- diffusion of Al along the (11-24)[1-100] symmetric tilt GB in hcp Ru: RPBE (remark: the same calculation in r2SCAN missed its lab check) relative stability of substitutional Al (energy above the lowest-energy Al state there) 0.00 eV, relative stability of the Al_Ru–V_Ru pair (energy above the most stable Al state there) 1.24 eV, energy of the Al interstitial/interstitialcy relative to the lowest-energy Al configuration there 0.46 eV